Computed values

We ran DFT (r2SCAN) on BAlN₂ [P4/mmm] (remark: doubtful) and found that its density of electronic states g(E) within roughly 0.2 eV on either side of the Fermi level is 0.052 states/eV per atom.

We ran rVV10 on GeSc2Se2Te2 [R3m] (+2% biaxial strain in the (0001) plane) and found that its density of electronic states g(E) within roughly 0.2 eV on either side of the Fermi level is 0.258 states/eV per atom, its E_strained − E_unstrained is 6.232 meV per atom and its mean in-plane stress σ_∥ (positive = tensile) is 1.754 GPa.

We ran optB88-vdW on AlBNSb [P3m1] (lattice parameters set to AlBNAs values) and found that its density of electronic states g(E) within roughly 0.2 eV on either side of the Fermi level is 0.294 states/eV per atom.

We ran DFT-PBE on B20 NiSi [P213] (-1% biaxial strain in the (001) plane) and found that its density of electronic states g(E) within roughly 0.2 eV on either side of the Fermi level is 0.347 states/eV per atom, its E_strained − E_unstrained is 1.127 meV per atom and its mean in-plane stress σ_∥ (positive = tensile) is -1.471 GPa.